Q: What does MS-PBEl give for a (100) slab of tetragonal WRhPt [I4mm] (thickness t = 4.1 Å)?
A: The density of states within about 0.2 eV of the Fermi level is 0.958 states/eV per atom.

Task: estimate the HISS result for hexagonal LaRu [P6_3/mmc].
Answer: density of states within about 0.2 eV of the Fermi level 0.320 states/eV per atom and mean Fermi velocity 9.043 10⁵ m/s